First-principles data

GaSBr (Pmn21, no. 31) by TASK → CBM effective mass 0.52 m0